DFT results

Compound & Symmetry & Case & Method & Remark & Result \\
\hline
zircon-type lutetium vanadate & - & +2.4% (001) biaxial strain, out-of-plane dimension fixed & HSE06 hybrid DFT & - & average nearest-neighbor distance 1.809 angstrom; minimum distance from Lu to its nearest neighbors 2.337 angstrom; maximum first-shell bond length around lutetium 2.409 angstrom \\
TiAlSb & P4/nmm & using the TiGaSb cell parameters & r2SCAN meta-GGA & - & average nearest-neighbor distance 2.728 angstrom; mean Al-site bond distance (CN = 8) 2.767 angstrom \\
zincblende zinc monosulfide & - & uniaxial ε_[110] = +3%, ε$_{⊥}$ = 0 & r2SCAN meta-GGA & - & average nearest-neighbor distance 2.347 angstrom; minimum distance from S to its nearest neighbors 2.347 angstrom; maximum first-shell bond length around sulfur 2.365 angstrom \\
alpha-selenious anhydride & - & -3% (001) biaxial strain, out-of-plane dimension fixed & r2SCAN+D3(BJ) & - & average nearest-neighbor distance 1.688 angstrom; minimum distance from Se to its nearest neighbors 1.631 angstrom; maximum first-shell bond length around selenium 1.803 angstrom \\
Be$_{2}$HgZnSe$_{4}$ & Cm & sheared by +1.8% between the [100] and [010] axes & r2SCAN meta-GGA & - & average nearest-neighbor distance 2.310 angstrom; minimum distance from Se to its nearest neighbors 2.193 angstrom; maximum first-shell bond length around selenium 2.619 angstrom \\
1T-titanium disulphide & - & sheared by +2.4% between the [1-100] and [11-20] axes & r2SCAN+D3(BJ) & - & average nearest-neighbor distance 2.405 angstrom; minimum distance from S to its nearest neighbors 2.405 angstrom; maximum first-shell bond length around sulfur 2.427 angstrom \\
Cu$_{2}$ZnHfS$_{4}$ & I-42m & +1.6% (001) biaxial strain, out-of-plane dimension fixed & r2SCAN meta-GGA & - & average nearest-neighbor distance 2.351 angstrom; minimum distance from S to its nearest neighbors 2.337 angstrom; maximum first-shell bond length around sulfur 2.423 angstrom \\
delafossite silver indium oxide & - & uniaxial ε_[1-100] = +2.4%, ε$_{⊥}$ = 0 & HSE06 hybrid DFT & - & average nearest-neighbor distance 2.116 angstrom; minimum distance from In to its nearest neighbors 2.187 angstrom; maximum first-shell bond length around indium 2.214 angstrom \\
MoGeO$_{2}$ & R-3m & uniaxial ε_[11-20] = -3%, ε$_{⊥}$ = 0 & r2SCAN meta-GGA & - & average nearest-neighbor distance 2.097 angstrom; minimum distance from O to its nearest neighbors 2.096 angstrom; maximum first-shell bond length around oxygen 2.099 angstrom \\
Ba4SeTe3 & Pmmm & -2.4% biaxial strain in the (001) plane, other dimensions held & r2SCAN meta-GGA & - & average nearest-neighbor distance 3.384 angstrom; minimum distance from Te to its nearest neighbors 3.404 angstrom; maximum first-shell bond length around tellurium 3.530 angstrom \\
TiVS$_{2}$Te$_{2}$ & P-6m2 & using the TiMoS$_{2}$Te$_{2}$ cell parameters & r2SCAN+rVV10 & - & average nearest-neighbor distance 2.575 angstrom; mean V-site bond distance (CN = 6) 2.678 angstrom \\
GaBr$_{2}$I & P6$_{3}$/mmc & -1.5% (11-20) biaxial strain, out-of-plane dimension fixed & r2SCAN meta-GGA & - & average nearest-neighbor distance 2.806 angstrom; minimum distance from Ga to its nearest neighbors 3.088 angstrom; maximum first-shell bond length around gallium 3.091 angstrom \\
BaBeSbH & P3m1 & using the SrBeSbH cell parameters & r2SCAN meta-GGA & - & average nearest-neighbor distance 1.973 angstrom; mean Ba-site bond distance (CN = 3) 2.525 angstrom \\
AuGaSe$_{2}$ & I-42d & using the AgGaSe$_{2}$ cell parameters & r2SCAN meta-GGA & - & average nearest-neighbor distance 2.491 angstrom; mean Au-site bond distance (CN = 4) 2.625 angstrom \\
Sn$_{5}$S$_{2}$Se$_{3}$ & I4/mmm & using the Pb$_{5}$S$_{2}$Se$_{3}$ cell parameters & GGA-PBEsol & - & average nearest-neighbor distance 2.945 angstrom; mean Sn-site bond distance (CN = 6) 3.013 angstrom \\
Ba$_{2}$AgAs & R-3m & using the Ba$_{2}$AgP cell parameters & r2SCAN meta-GGA & - & average nearest-neighbor distance 3.308 angstrom; mean As-site bond distance (CN = 6) 3.227 angstrom \\
ReMoB$_{2}$ & Amm2 & using the ReCrB$_{2}$ cell parameters & r2SCAN meta-GGA & - & average nearest-neighbor distance 2.007 angstrom; mean Mo-site bond distance (CN = 6) 2.222 angstrom \\
M'-yttrium orthotantalate & P2/c & sheared by +3% between the [010] and [100] axes & HSE06 hybrid DFT & - & average nearest-neighbor distance 1.970 angstrom; minimum distance from Ta to its nearest neighbors 1.863 angstrom; maximum first-shell bond length around tantalum 2.222 angstrom \\
Ru$_{3}$Rh$_{2}$Al$_{5}$ & P2/m & using the Ru$_{3}$Ni$_{2}$Al$_{5}$ cell parameters & r2SCAN meta-GGA & - & average nearest-neighbor distance 2.536 angstrom; mean Rh-site bond distance (CN = 14) 2.721 angstrom \\
Ti$_{2}$Sn$_{3}$S$_{7}$Se$_{3}$ & P3m1 & uniaxial [11-20] strain of +0.75% & rVV10 & doubtful: the cells may differ in a second way, such as a distortion that only some of them made, so their differences needn't come from the stated change & average nearest-neighbor distance 2.567 angstrom; minimum distance from S to its nearest neighbors 2.450 angstrom \\
Y$_{2}$PdAg & P4/mmm & +2% (110) biaxial strain, out-of-plane dimension fixed & r2SCAN meta-GGA & - & average nearest-neighbor distance 3.077 angstrom; minimum distance from Ag to its nearest neighbors 3.171 angstrom; maximum first-shell bond length around silver 3.668 angstrom \\
Rb$_{2}$SeCl$_{4}$IBr & I4mm & sheared by +1.5% between the [100] and [001] axes & r2SCAN meta-GGA & doubtful: two programs disagree under PBEsol & average nearest-neighbor distance 2.751 angstrom \\
Sc$_{2}$In$_{2}$Se$_{5}$S & Cm & using the Y$_{2}$In$_{2}$Se$_{5}$S cell parameters & rVV10 & - & average nearest-neighbor distance 2.657 angstrom; mean Sc-site bond distance (CN = 6) 2.792 angstrom \\
Mg$_{2}$Hg$_{2}$SeTe$_{3}$ & P3m1 & using the Cd$_{2}$Hg$_{2}$SeTe$_{3}$ cell parameters & r2SCAN meta-GGA & - & average nearest-neighbor distance 2.777 angstrom; mean Mg-site bond distance (CN = 4) 2.812 angstrom \\
Pb$_{2}$AlNbO$_{6}$ & Fm-3m & sheared by +2.4% between the [001] and [110] axes & r2SCAN meta-GGA & - & average nearest-neighbor distance 2.098 angstrom; minimum distance from Pb to its nearest neighbors 2.742 angstrom; maximum first-shell bond length around lead 2.809 angstrom \\
TaWCo$_{4}$ & Cmmm & using the TaWMo$_{4}$ cell parameters & GGA-PBEsol & - & average nearest-neighbor distance 2.611 angstrom; mean Co-site bond distance (CN = 8) 2.772 angstrom \\
Mo$_{2}$Mn$_{3}$Si & R-3m & using the Nb$_{2}$Mn$_{3}$Si cell parameters & r2SCAN meta-GGA & - & average nearest-neighbor distance 2.571 angstrom; mean Mo-site bond distance (CN = 16) 2.888 angstrom \\
La$_{5}$YAu$_{4}$Cd$_{2}$ & I4mm & using the La$_{5}$YAu$_{4}$Zn$_{2}$ cell parameters & r2SCAN meta-GGA & - & average nearest-neighbor distance 3.168 angstrom; mean Cd-site bond distance (CN = 14) 3.480 angstrom \\
ZrAuCd$_{2}$ & P4/mmm & using the ZrAuIn$_{2}$ cell parameters & r2SCAN meta-GGA & - & average nearest-neighbor distance 3.057 angstrom; mean Cd-site bond distance (CN = 12) 3.076 angstrom \\
WO3 & P-421m & +1.5% biaxial strain in the (001) plane & GGA-PBEsol & doubtful & average nearest-neighbor distance 1.799 angstrom; minimum distance from W to its nearest neighbors 1.793 angstrom; maximum first-shell bond length around tungsten 2.072 angstrom \\
Ti$_{2}$Mo$_{2}$S$_{5}$Se$_{3}$ & P3m1 & sheared by +2.25% between the [11-20] and [1-100] axes & r2SCAN+D3(BJ) & - & average nearest-neighbor distance 2.436 angstrom; minimum distance from S to its nearest neighbors 2.385 angstrom; maximum first-shell bond length around sulfur 2.442 angstrom \\
Li$_{4}$CuNBrCl & Imm2 & +1% (010) biaxial strain, out-of-plane dimension fixed & r2SCAN meta-GGA & - & average nearest-neighbor distance 2.109 angstrom; minimum distance from Li to its nearest neighbors 1.981 angstrom; maximum first-shell bond length around lithium 1.998 angstrom \\